Computed values

- rock-salt HfN (Fm-3m): optB88-vdW bulk modulus B_0 274 GPa [experiment: bulk modulus 306 GPa (rock salt)]